Calculated properties

PBE+U predicts that Ag5BiMnO6 [P-31c] has a formation energy from the elements of -0.94 eV atom⁻¹. rev-vdW-DF2 predicts that AsBiK4O5 [Amm2] has a formation energy from the elements of -1.49 eV atom⁻¹. When O2Si (α-quartz, P3121) is measured, the formation enthalpy is -911 kJ/mol, or -3.15 eV/atom (298 K). r2SCAN predicts that O2Si [P6_222] (remark: doubtful: it includes the strain energy of another functional's geometry) has a formation energy from the elements of -3.04 eV atom⁻¹. r2SCAN predicts that C2NbSi [P6_3mc] has a DOS near EF (about ±0.2 eV) of 0.411 states/eV per atom. HSE06@PBE predicts that B12GeC2 [Cm] (+2.4% uniaxial strain along [001]) has a computed lowest direct band-gap energy E_dir of 2.922 eV. LDA gives In6GaAlN8 [Pm] (-1.5% biaxial strain in the (001) plane, other dimensions held) (remark: doubtful: the gap is so narrow that the bands may be crossed or inverted) a computed energy gap of 0.07 eV. PBE gives a two-dimensional (2D) nanosheet of ordered GaSe0.5S0.5 a formation energy from the elements of -0.62 eV atom⁻¹. PBE0 predicts that C5Si [P3m1] (-1.5% (0001) biaxial strain) has a computed energy gap of 2.45 eV.